Calculated properties

Be on Ga's site in wurtzite GaN (space group P63mc) (charge 0, spin 1/2, about C3v symmetry, nucleus: N with 3 Ga at 1.94 Å, with the most spin) was studied in DFT-HSE06, where its a_iso(¹⁴N) equals 30.4 MHz, its ¹⁴N anisotropic hyperfine constant b (A∥ = a + 2b) equals 36.6 MHz, its ¹⁴N nuclear quadrupole coupling constant equals 4.53 MHz, its η_EFG equals 0.00, its site spin magnetisation (Voronoi-cell integration) equals 0.798 electrons and its l = 0 projected spin population in the atom's PAW sphere equals 0.021 electrons.
Mg on Al's site next to Zn on Al's site in wurtzite AlN (space group P63mc) (charge -1, spin 1/2, about Cs symmetry, nucleus: N with 3 Al at 1.85 to 1.88 Å and 1 Zn at 1.99 Å, 3.2 Å from the atom with the most spin, mean of 2 alike) was studied in DD-PBE0 on HSE06 geometries, where its a_iso(¹⁴N) equals 3.93 MHz, its ¹⁴N anisotropic hyperfine constant b (A∥ = a + 2b) equals 3.59 MHz, its ¹⁴N nuclear quadrupole coupling constant equals 0.97 MHz and its site spin magnetisation (Voronoi-cell integration) equals 0.067 electrons.
Cr at the B position in zinc-blende boron nitride (charge -2, spin 5/2, about Td symmetry, nucleus: N with 4 B at 1.53 to 1.58 Å, 4.0 Å from the atom with the most spin, mean of 12 alike) was studied in r2SCAN on HSE06 geometries (remark: in a test radical the isotropic part was over 25% off the all-electron value), where its a_iso(¹⁴N) equals 2.30 MHz and its ¹⁴N anisotropic hyperfine constant b (A∥ = a + 2b) equals 0.15 MHz.
Within DFT-HSE06, the Ir interstitial in β-silicon nitride (space group P63/m) (charge 0, spin 1/2, about C1 symmetry, nucleus: N with 3 Si at 1.73 to 1.74 Å, 3.18 Å from the atom with the most spin) is found to have an a_iso(¹⁴N) of 1.90 MHz, a ¹⁴N anisotropic hyperfine constant b (A∥ = a + 2b) of 0.61 MHz, a ¹⁴N nuclear quadrupole coupling constant of -2.34 MHz, a η_EFG of 0.12, a site spin magnetisation (Voronoi-cell integration) of 0.013 electrons and a l = 0 projected spin population in the atom's PAW sphere of 0.001 electrons.